Calculated properties

formula	case	theory	remark	result
Zn-Si codoped zincblende Al0.75Sc0.25N with 2.08% and 2.08% of the cations replaced, respectively	zero stress, one Al34Sc12SiZnN48 special quasirandom structure (SQS)	r2SCAN+rVV10	-	volume/cation 22.62 Å³
Lu-substituted AlN in the zinc blende structure, with a Lu cation site fraction of 41.7%	zero stress, one Al28Lu20N48 special quasirandom structure (SQS)	r2SCAN+rVV10	-	volume/cation 25.38 Å³
Sc,Ta co-doped antipolar orthorhombic Pbca HfO2 with 3.12% Sc and 3.12% Ta on the cation sites	zero stress, one Hf30ScTaO64 special quasirandom structure (SQS)	r2SCAN+rVV10	-	volume/cation 32.78 Å³
polar orthorhombic HfO2 with Ce substituting for 12.5% of the cations	(111) film, -2% biaxial strain, one Hf28Ce4O64 SQS	r2SCAN+rVV10	-	volume/cation 33.42 Å³; ⟨δ_polar⟩ of the anions from fluorite sites 0.274 Å; mean of the two in-plane normal stresses (positive in tension) -7.8 GPa
rock-salt GaN with 18.8% Ge substitution and 6.25% compensating cation vacancies (both per cation site)	zero stress, one Ga36Ge9N48 special quasirandom structure (SQS)	r2SCAN+rVV10	-	volume/cation 18.53 Å³
polar orthorhombic Hf0.5Zr0.5O2 with Ti substituting for 6.25% of the cations	polar-phase (111) in-plane lattice, ε∥ = -3%, this phase in its lowest-energy epitaxial orientation, single quasirandom Hf15Zr15Ti2O64 supercell	r2SCAN+rVV10	-	volume/cation 32.04 Å³; mean of the two in-plane normal stresses (positive in tension) -13.4 GPa
wurtzite Al0.75Sc0.25N containing 12.5 at.% yttrium relative to total cations	unstressed, one Al30Sc12Y6N48 SQS, +P to −P along the lowest unconstrained path located, 48 f.u. switched	r2SCAN+rVV10	-	VTS per cation 24.31 Å³; c/a ratio at the saddle point 1.511; calculated Eg (at the transition state) 3.06 eV
Ge-doped t-ZrO2 (P42/nmc, 25% Ge on cation sites)	zero stress, one Zr24Ge8O64 special quasirandom structure (SQS)	r2SCAN+rVV10	the tetragonal cell is distorted, and is tetragonal only on average	volume/cation 33.18 Å³
wurtzite GaN with B on 16.7% of the cation sites	(0001) film at +1% biaxial strain, one quasi-random Ga40B8N48 cell	r2SCAN+rVV10	-	volume/cation 20.80 Å³; lattice parameter ratio c/a 1.611; average internal parameter u 0.3790; mean of the two in-plane normal stresses (positive in tension) 4.3 GPa
wurtzite-structure AlN containing 4.17 at.% magnesium and 4.17 at.% zirconium relative to total cations	unstressed, one Al44Mg2Zr2N48 SQS, +P to −P along the lowest unconstrained path located, 48 f.u. switched	r2SCAN+rVV10	-	VTS per cation 21.70 Å³; c/a ratio at the saddle point 1.608; calculated Eg (at the transition state) 3.84 eV
wurtzite GaN containing 8.33 at.% boron relative to total cations	uniform switching path through layered-hexagonal, (0001) film, ε_biax = 0%, one quasirandom Ga44B4N48 cell	r2SCAN+rVV10	-	VTS per cation 21.94 Å³; c/a ratio at the saddle point 1.660; calculated Eg (at the transition state) 2.67 eV
polar orthorhombic ZrO2 with Ce substituting for 9.38% of the cations	unstressed, one Zr29Ce3O64 SQS, uniform polarization inversion, polar → tetragonal → reversed polar	r2SCAN+rVV10	-	VTS per cation 34.64 Å³; calculated Eg (at the transition state) 2.51 eV
ZrO2, tetragonal, S.G. P42/nmc, cation sites 6.25% In and 6.25% Nb	zero stress, one Zr28In2Nb2O64 special quasirandom structure (SQS)	r2SCAN+rVV10	-	volume/cation 33.71 Å³
Si-doped, O-deficient polar orthorhombic Pca2_1 Hf0.5Zr0.5O2 with Si on 6.25% of cation sites and uncompensated vacancies on 3.12% of O sites	zero stress, one Hf15Zr15Si2O62 special quasirandom structure (SQS)	r2SCAN+rVV10	the polar phase is strongly distorted	volume/cation 33.34 Å³; ⟨δ_polar⟩ of the anions from fluorite sites 0.208 Å
NaCl-type GaN with 4.17% Zn and 4.17% Si substitution on the cation sublattice	zero stress, one Ga44Zn2Si2N48 special quasirandom structure (SQS)	r2SCAN+rVV10	-	volume/cation 18.56 Å³
wurtzite AlN with Zn on 16.7% of the cation sites and Si on 16.7% of the cation sites	(0001) film at +2% biaxial strain, one quasi-random Al32Zn8Si8N48 cell	r2SCAN+rVV10	-	volume/cation 21.37 Å³; lattice parameter ratio c/a 1.564; average internal parameter u 0.3844; mean of the two in-plane normal stresses (positive in tension) 8.5 GPa
Mg-V codoped zincblende AlN with 4.17% and 2.08% of the cations replaced, respectively	zero stress, one Al45Mg2VN48 special quasirandom structure (SQS)	r2SCAN+rVV10	-	volume/cation 21.02 Å³
GaN constrained to the flat-layered hexagonal structure with Sc (33.3% of total cations) segregated to every second cation layer along [0001]	variable-cell relaxation to zero stress, Ga32Sc16N48 supercell	r2SCAN+rVV10	-	volume/cation 23.42 Å³; lattice parameter ratio c/a 1.301
wurtzite AlN with Zn on 16.7% of the cation sites and Ti on 16.7% of the cation sites	stress-free, one quasi-random Al32Zn8Ti8N48 cell, lowest unconstrained path found for polarization reversal in 48 formula units	r2SCAN+rVV10	-	VTS per cation 22.13 Å³; c/a ratio at the saddle point 1.586; calculated Eg (at the transition state) 1.08 eV
Ca-Ta co-doped h-BN-like AlN (16.7% Ca, 8.33% Ta of cation sites), constrained to be planar	zero stress, one Al36Ca8Ta4N48 special quasirandom structure (SQS)	r2SCAN+rVV10	-	volume/cation 22.09 Å³; lattice parameter ratio c/a 1.242
tetragonal (P42/nmc) HfO2	clamped to the polar phase's (111) plane at -3% biaxial strain, in its own lowest orientation	r2SCAN+rVV10	the tetragonal cell is distorted, and is tetragonal only on average	volume/cation 34.62 Å³; mean of the two in-plane normal stresses (positive in tension) 3.7 GPa
wurtzite AlN with Yb on 16.7% of the cation sites	stress-free, one quasi-random Al40Yb8N48 cell	r2SCAN+rVV10	-	volume/cation 22.57 Å³; lattice parameter ratio c/a 1.573; average internal parameter u 0.3868
Sn-doped, O-deficient polar orthorhombic Pca2_1 ZrO2 with Sn on 6.25% of cation sites and uncompensated vacancies on 3.12% of O sites	zero stress, one Zr30Sn2O62 special quasirandom structure (SQS)	r2SCAN+rVV10	-	volume/cation 34.04 Å³; ⟨δ_polar⟩ of the anions from fluorite sites 0.274 Å
Sn-doped, O-deficient polar orthorhombic Pca2_1 Hf0.5Zr0.5O2 with Sn on 6.25% of cation sites and uncompensated vacancies on 1.56% of O sites	zero stress, one Hf15Zr15Sn2O63 special quasirandom structure (SQS)	r2SCAN+rVV10	-	volume/cation 33.57 Å³; ⟨δ_polar⟩ of the anions from fluorite sites 0.277 Å
polar Pca2₁ Hf0.75Zr0.25O2 containing Ga on 6.25% of cation sites together with compensating O-site vacancies on 1.56% of O sites	zero stress, one Hf23Zr7Ga2O63 special quasirandom structure (SQS)	r2SCAN+rVV10	-	volume/cation 33.15 Å³; ⟨δ_polar⟩ of the anions from fluorite sites 0.251 Å
wurtzite AlN containing 16.7 at.% lanthanum relative to total cations	(0001) film under -3% biaxial strain, one quasirandom Al40La8N48 supercell, lowest of the unconstrained polarization-reversal paths found, 48 f.u. reversed	r2SCAN+rVV10	-	VTS per cation 23.01 Å³; c/a ratio at the saddle point 1.704; calculated Eg (at the transition state) 2.70 eV
polar orthorhombic (Pca21) Hf0.5Zr0.5O2 with Gd on 6.25% of the cation sites, Si on 3.12% of the cation sites and compensating vacancies on 1.56% of the O sites	stress-free, one quasi-random Zr15Hf14Gd2SiO63 cell	r2SCAN+rVV10	-	volume/cation 33.88 Å³; ⟨δ_polar⟩ of the anions from fluorite sites 0.247 Å
polar orthorhombic (Pca21) HfO2 with Al on 12.5% of the cation sites and compensating vacancies on 3.12% of the O sites, with the dopants filling adjacent cation planes in turn, normal to the polar phase's b axis	stress-free, Hf28Al4O62 cell, uniform polarization reversal with the polar and spacer layers swapping roles	r2SCAN+rVV10	includes an atom's hop to another site; another path to the same state is lower	VTS per cation 34.32 Å³; calculated Eg (at the transition state) 4.17 eV
Ti-doped t-HfO2 (P42/nmc, 12.5% Ti on cation sites)	polar-phase (111) in-plane lattice, ε∥ = 0%, this phase in its lowest-energy epitaxial orientation, single quasirandom Hf28Ti4O64 supercell	r2SCAN+rVV10	the tetragonal cell is distorted, and is tetragonal only on average	volume/cation 33.07 Å³; mean of the two in-plane normal stresses (positive in tension) 0.2 GPa
tetragonal (P42/nmc) Hf0.5Zr0.5O2 with La on 6.25% of the cation sites and compensating vacancies on 1.56% of the O sites	clamped to the polar phase's (001) plane at -1% biaxial strain, in its own lowest orientation, one quasi-random Hf15Zr15La2O63 cell	r2SCAN+rVV10	-	volume/cation 33.64 Å³; mean of the two in-plane normal stresses (positive in tension) -3.7 GPa
polar o-phase of Hf0.5Zr0.5O2 (Pca2₁)	(111) film, -2% biaxial strain, one Hf16Zr16O64 SQS	r2SCAN+rVV10	-	volume/cation 32.72 Å³; ⟨δ_polar⟩ of the anions from fluorite sites 0.300 Å; mean of the two in-plane normal stresses (positive in tension) -8.8 GPa
layered hexagonal (held flat) Al0.75Sc0.25N with Be on 6.25% of the cation sites and compensating vacancies on 2.08% of the N sites	stress-free, one quasi-random Al33Sc12Be3N47 cell	r2SCAN+rVV10	-	volume/cation 21.06 Å³; lattice parameter ratio c/a 1.249